Calculated properties

DFT (r2SCAN) gives the (013) surface of HgCdNb2O7 (Ima2) a specific surface energy of 1.03 J/m².
DFT (r2SCAN) predicts that SnGa₂BeAs₄ (No. 121) has a formation energy per atom of -0.35 eV per atom.
DFT (r2SCAN) gives Ru₆Dy₂Ca₃NaSi₆ (No. 99) a volumetric mass density of 5.72 g/cm3, a decomposition energy (negative if stable) of 20 meV per atom and a DOS at E_F of 0.52 per eV per atom.
HSE06, as a correction to r2SCAN+rVV10 predicts that AgKS(001) (No. 129) has an ionization energy I from DFT-HSE06 of 2.61 eV and an EA (HSE06, most stable surface) of 0.86 eV.